optB88-vdW//r²SCAN+rVV10 predicts that the reaction N-H* + SiMe(NMe2)3 → N-SiMe(NMe2)2* + HNMe2 (SiMe(NMe2)3 = tris(dimethylamino)(methyl)silane) on a-Si3N4 with 4.3 NH2/nm² and 4.3 NH/nm² (1.16 nm² periodic slab model) (remark: r2SCAN+rVV10 missed its lab check on barriers; its edge-sharing tetrahedra may be unusually reactive; one patch of a glass that a learned potential made; the slab has a lower form) has a surface reaction barrier starting from the adsorbed state of 1.51 eV and an apparent activation energy relative to the separated reactants of 0.56 eV. r²SCAN+rVV10 predicts that the reaction CH3O3S* + H2 → MeSO3H + H* at a full inhibitor layer of methanesulfonic acid (bound by MeSO3H + OH* → CH3SO3* + H2O; 0.7 per nm²) on methylated a-SiO2 (SiOCH model) with 2.8 Si-CH3 and 1.4 OH per nm² (1.45 nm² periodic slab model) (remark: this method missed its lab check on layers' densities and losses; one patch of a glass that a learned potential made; the slab may have a lower form) has a surface reaction barrier starting from the adsorbed state of 1.77 eV, an apparent activation energy relative to the separated reactants of 1.70 eV, a reaction energy with the products still adsorbed, referenced to the separated reactants of 0.82 eV, a ΔE_rxn (separated reactants → separated products) of 1.34 eV and an energy required to desorb the gaseous product of 0.52 eV. ωB97M-V//r²SCAN+rVV10 with a CCSD(T) cluster correction predicts that the reaction Si2H6(g) → SiH3* + SiH3* (dissociative adsorption) at the two atoms of one dimer (bare Si and bare Si) on otherwise H-covered Si0.75Ge0.25(001)-2×1, strained to the lattice of Si (−1.0%) (2.36 nm² cell) (remark: r2SCAN+rVV10 missed its lab check on barriers; one random arrangement of the alloy) has a barrier height referenced to the adsorbed state of 0.74 eV, a TS energy vs. separated reactants of 0.28 eV, an activation energy of the reverse reaction of 3.03 eV and a ΔE‡_overall, largest rise from any state to a subsequent one of 0.74 eV. HSE06-D3(BJ)//r²SCAN+rVV10 predicts that the etch step (*Si)2(*SiH)SiH + HF(g) → (*Si)(*SiH)SiHF + *SiH (HF breaking the Si-Si back bond) on Si(100)-(2×1), with one H on each dimer atom (1.18 nm² cell) (remark: r2SCAN+rVV10 missed its lab check on barriers) has an E(TS) − E(adsorbed state) of 1.83 eV, an ETS relative to the separated reactants of 1.65 eV, an activation energy of the reverse reaction of 1.97 eV and a max_(i<j) (Ej − Ei) along the reaction path of 1.83 eV. rev-vdW-DF2//r²SCAN+rVV10 predicts that the reaction Ru(chd)(CO)3 → Ru(chd)(CO)2* + CO (neutral ligand's displacement; chd = 1,3-cyclohexadiene) on hydroxylated α-Al2O3(0001), with 15.3 bridging OH per nm² (1.37 nm² cell) (remark: not checked against measurements; a higher saddle may lie on the way; a lower path may exist; the saddle may be that of another motion) has a barrier height referenced to the adsorbed state of 1.99 eV, a TS energy vs. separated reactants of 1.35 eV, a ΔE‡_rev (adsorbed products) of 0.22 eV and an overall energy barrier including desorption (largest rise from any state to a later one) of 2.01 eV. rev-vdW-DF2//r²SCAN+rVV10 gives the reaction Ge-H* + PH3 → Ge-PH2* + H2 on Si0.5Ge0.5(100)-(2×1), with one H on each dimer atom (1.22 nm² cell) (remark: r2SCAN+rVV10 missed its lab check on barriers; one random arrangement of the alloy) a surface reaction barrier starting from the adsorbed state of 1.95 eV and an apparent activation energy relative to the separated reactants of 1.73 eV. rev-vdW-DF2//r²SCAN+rVV10 gives the reaction O-H* + O-ZnEt* → (O)2Zn* + C2H6 (later ligand exchange; following O-H* + ZnEt2 → O-ZnEt* + C2H6; the grafted Zn is bonded to one O and one OH of the surface) on hydroxylated m-HfO2(-111) with 2.3 terminal and 2.3 bridging OH groups per nm² (1.31 nm² simulation cell) (remark: r2SCAN+rVV10 missed its lab check on barriers) an Ea of 1.73 eV and a ΔE‡_rev (adsorbed products) of 0.90 eV. optB88-vdW//r²SCAN+rVV10 predicts that the reaction AlMe2(OiPr) → AlMe(OiPr)* + Me* (AlMe2(OiPr) = isopropoxodimethylaluminium) on clean TiN(100) surface (1.16 nm² periodic slab model) (remark: r2SCAN+rVV10 missed its lab check on barriers) has a surface reaction barrier starting from the adsorbed state of 1.96 eV and an apparent activation energy relative to the separated reactants of -0.69 eV. optB88-vdW//r²SCAN+rVV10 gives the reaction SiMe3(NMe2) → C5H14NSi* + H* (by C-H scission; SiMe3(NMe2) = (dimethylamino)trimethylsilane) on W (110), bare (1.13 nm² periodic slab model) (remark: r2SCAN+rVV10 missed its lab check on barriers) a surface reaction barrier starting from the adsorbed state of 0.43 eV and an apparent activation energy relative to the separated reactants of -0.70 eV. HSE06-D3(BJ)//r²SCAN+rVV10 gives the reaction Si2H6(g) → SiH3* + SiH3* (dissociative adsorption) at the two atoms of one dimer (bare Si and bare Si) on H-terminated Si0.25Ge0.75(001)-(2×1) apart from the reaction site (2.51 nm² simulation cell) (remark: r2SCAN+rVV10 missed its lab check on barriers; one random arrangement of the alloy) a barrier height referenced to the adsorbed state of 0.58 eV, a TS energy vs. separated reactants of -0.05 eV, an activation energy of the reverse reaction of 2.78 eV and a ΔE‡_overall, largest rise from any state to a subsequent one of 0.58 eV.